Calculated properties

[r²SCAN on HSE06 geometries] ordered Hf0.5Zr0.5O2 (Pc, No. 7), pair made of a tungsten substitutional on hafnium and a nitrogen substitutional on oxygen (W_Hf–N_O), polar orthorhombic phase, Hf and Zr in alternate (001) planes, charge -1, spin 1, on the O site with 2 Hf and 2 Zr at a mean 2.19 Å, about C1 symmetry, nucleus: Zr with 6 O at 2.07 to 2.27 Å and 1 N at 2.09 Å, 3.4 Å from the atom with the most spin (remark: hardly checked against measurements for such a metal; the isotropic part lacks core polarization; in a test radical the isotropic part was over 25% off the all-electron value): axial ⁹¹Zr hyperfine coupling b (A∥ = a + 2b) = 0.43 MHz
[HISS] rutile GeO2, yttrium substitutional on germanium (Y_Ge), μ_tot(q = 0) = 1 μB, μ_tot(q = -1) = 0 μB (remark: such values missed their lab check): vertical emission energy if radiative (electron capture at charge 0) = 2.53 eV, vertical photoionization energy (hole release from charge 0) = 2.51 eV
[r²SCAN molecular dynamics] clean Cu(111) surface after addition of 1.5 S/nm², recoil ejection of S from the surface, PKA: outermost S with 3 S–Cu bonds to the surface, direction: outward normal, cell: 0.66 nm², temperature: 0 K (remark: not checked against measurements): outward kinetic energy left to the S once it has escaped (estimated after a recoil of 5.005 eV) = 0.08 eV, outward kinetic energy left to the S once it has escaped (estimated after a recoil of 6.726 eV) = 1.97 eV
[HSE06 on r²SCAN geometries] amorphous In-Ga-O with In:Ga = 1:2, O atom (bonded to 2 In and 1 Ga; 2.56 Å from the defect) at interstitial H (charge +1; as a hydroxyl; nearest metals Ga at 2.4 Å, In at 2.6 Å, In at 2.7 Å, In at 3.0 Å and Ga at 3.1 Å) (remark: such values missed their lab check; a learned potential made the glass): quadrupole coupling C_Q of ¹⁷O = 5.89 MHz
[HSE06 hybrid DFT] O interstitial near the amorphous Al2O3/amorphous In3GaZn2O8 interface, 2.8 Å inside amorphous In3GaZn2O8 from interface 1, coordinated by 1 In, 1 O and 1 Zn in the +2 charge state and by 1 Al, 2 In and 1 Zn in the -2 state (remark: one site in one model; a metastable level; the glass itself may hold the carrier; its depth differs with its charge; this method missed its lab check): transition level above valence band of amorphous In3GaZn2O8 (-1/-2) = 0.74 eV, transition level below conduction band of amorphous In3GaZn2O8 (-1/-2) = 1.53 eV, transition level above valence band of amorphous Al2O3 (-1/-2) = 0.58 eV, transition level below conduction band of amorphous Al2O3 (-1/-2) = 4.86 eV
[r2SCAN meta-GGA] ordered Mg0.125Zn0.875Se (F-43m, No. 216), chromium substitutional on zinc (Cr_Zn), ordered compound, not a random alloy, Wyckoff site 4b, 4 × Se at d_avg = 2.47 Å: distance from the Cr atom to its nearest neighbour, Se (charge +2) = 2.40 Å, displacement of the Cr atom from the lattice site (charge +2) = 0.04 Å, distance from the Cr atom to its nearest neighbour, Se (charge +1) = 2.46 Å, displacement of the Cr atom from the lattice site (charge +1) = 0.04 Å, distance from the Cr atom to its nearest neighbour, Se (charge 0) = 2.51 Å, displacement of the Cr atom from the lattice site (charge 0) = 0.01 Å
[r²SCAN on HSE06 geometries] 4H-SiC (P63mc, No. 186), scandium substitutional on silicon (Sc_Si), 4H polytype, charge 0, spin 1/2, on the quasi-cubic site of Si, about Cs symmetry, nucleus: C with 4 Si at 1.90 to 1.93 Å, 3.18 Å from the atom with the most spin: net spin on the atom (in its Voronoi cell) = 0.034 electrons
[HSE06 hybrid DFT] alpha-Al2O3, pair made of a magnesium substitutional on aluminum and a gallium substitutional on aluminum (Mg_Al–Ga_Al), charge +1, spin 1, about C1 symmetry, nucleus: Ga with 6 O at 1.90 to 2.06 Å, part of the defect, 4.86 Å from the atom with the most spin: quadrupole coupling eQVzz/h of ⁶⁹Ga = 9.78 MHz, field-gradient asymmetry η = 0.43, net spin on the atom (in its Voronoi cell) = 0.001 electrons, net s spin on the atom (in its PAW sphere) = -0.001 electrons, net d spin on the atom (in its PAW sphere) = 0.002 electrons
[rev-vdW-DF2] reaction Mo(CH2CHCH2)Cp(CO)2* + H* → Mo(CH2CHCH2)(CO)2* + CpH* on Mo(321) precovered with 10.8 H per nm², slab area 1.67 × 10⁻¹⁴ cm² per cell (remark: the barrier may be too high, as the path starts above the reactants' lowest state; a lower path, on which other bonds change too, may exist; the barrier may be too low, as DFT didn't follow the whole path; DFT didn't follow the whole path): Mo-C distance in the transition state (breaking bond) = 2.40 Å, C-H distance in the transition state (forming bond) = 1.52 Å, magnitude of the transition state's imaginary frequency (rigid slab) = 945 cm-1, net Bader charge on the adsorbate in the transition state = -2.67 e, zero-point correction to the forward barrier = 0.03 eV
[r²SCAN ΔSCF] GaP, arsenic substitutional on gallium (As_Ga), charge +2, atom: Ga with 4 P at 2.34 to 2.42 Å, 3.9 Å from the defect (remark: such values missed their lab check, which had only other elements; metastable, as the same atoms form a lower defect; one k-point can split like atoms by about 0.3 eV): core-level Ga 2p binding-energy shift (relative to the perfect crystal) = 0.64 eV, initial-state part of the Ga 2p shift (relative to the perfect crystal) = 0.65 eV, final-state (screening) part of the Ga 2p shift (relative to the perfect crystal) = -0.01 eV
[r²SCAN+rVV10//rev-vdW-DF2] Cu(CH3C(O)CHC(CH2)O)(P(CH3)3) adsorbed on Al/Cu-terminated η2-CuAl(001) (axes b < c < a) (remark: the same calculation in rev-vdW-DF2 missed its lab check; a bond is so stretched that an adsorbate may be little more than its pieces): formation energy (against Cu(s), CH4(g), H2O(g), PH3(g) and H2(g)) = 3.83 eV
[r2SCAN meta-GGA] ZrN (Fm-3m, No. 225), O bound to the Zr vacancy (remark: not checked against measurements; a site further from the vacancy may bind it more): log10 of the vacancies per host atom needed to trap half of the O (100 °C) = -2.1, log10 of the vacancies per host atom needed to trap half of the O (400 °C) = -1.6, log10 of the vacancies per host atom needed to trap half of the O (800 °C) = -1.4
[ωB97M-V//ωB97X-D3(BJ)] gas-phase dissociation SbMe2(NHtBu)⁻ → SbMe2⁻ + NHtBu (remark: not checked against measurements; the ion is at best metastable): dissociation energy at 0 K = 1.01 eV
[ωB97M-V/SMD//B3LYP-D4 with 12 explicit outer waters and a learned potential's vibrations] the aqueous conversion of [NbO(H2PO4)2(OH)(H2O)2] (octahedral, singlet, ligand bound by 2 phosphoryl O, protonated at phosphoryl O ×4) to [NbO(H2PO4)(H3PO4)(OH)2(H2O)] (octahedral, singlet, ligand bound by 2 phosphoryl O, protonated at phosphoryl O ×5), balanced by liquid water; ligand, in any protonation state: phosphate (remark: not checked against measurements; unsure by about 10 kJ/mol): standard Gibbs energy change at 25 °C = 29.0 kJ/mol
[transition-state theory on PBEsol with r²SCAN+rVV10's prefactor] single Zr atom adsorbed on Mg(0001) (remark: the same calculation in r2SCAN+rVV10 missed its lab check on barriers; only a scale, as the barrier is under 3 kT): rate per path of hopping in the easiest direction (400 °C) = 1.1e+11 s⁻¹
[rev-vdW-DF2] WOCl4* dissociation to WCl4* + O* over Si-precovered, Si-terminated tetragonal WSi2(112) (14.5 adatoms/nm²), slab area 1.24 × 10⁻¹⁴ cm² per cell (remark: this method puts whole depositions too far uphill; the surface itself rearranges; the layer rearranges into a lower form than its reference; an adsorbed state may be short-lived; the search may have missed a lower arrangement of the layer): reaction energy (each species adsorbed separately) = -1.10 eV